At the HSE06 level, the point defect N_{C} in monoclinic CGe3Si (space group C2/m) (1 in every 6 substituted) shows a mean density of states in a window of roughly ±0.4 eV centred on EF of 0.106 states/eV per atom.

At the optB88-vdW level, the point defect Y_{i}× in rhombohedral yttrium zirconium tantalum nitride Y3Zr3TaN8 (space group R-3m) (60-atom cell, chemical potentials of the pure elements) (remark: doubtful: it includes the strain energy of another functional's geometry) shows a formation energy E_f of -3.75 eV.

At the r2SCAN+D3(BJ) level, an atomically thin sheet of rhombohedral S4Se2Sn3 (space group R3) (1L) (remark: doubtful) shows an ionization potential (IP) of 6.62 eV.

At the r2SCAN level, a (100) slab of monoclinic Mg13Mn intermetallic (space group C2/m) (12.3 Å thin film) (remark: not the ground state; doubtful) shows a spin polarisation of the electronic states near the Fermi level of 2.97 %.